DFT results

| Compound | Space group | System | Method | Result | observed |
|---|---|---|---|---|---|
| BaEuZn4Si3Ge | Amm2 | 1 + 1 superlattice | MACE-MPA-0 (machine-learned potential) | G$_{VRH}$ 36.21 GPa; Hill-averaged Young's modulus 89.31 GPa; maximum zone-centre phonon frequency ω$_{max}$ of the modelled cell 332.1 cm⁻¹; Poisson's ratio (Hill) 0.233; longitudinal acoustic velocity (polycrystalline average) 4.237 km s⁻¹; transverse acoustic velocity v$_T$ in polycrystalline form 2.499 km s⁻¹ | - |
| tetragonal Mo$_2$B | I4/mcm | - | MACE-MPA-0 (machine-learned potential) | ΔE$_f$ -0.3 eV atom⁻¹ | formation enthalpy -106.8 kJ/mol (tetragonal) |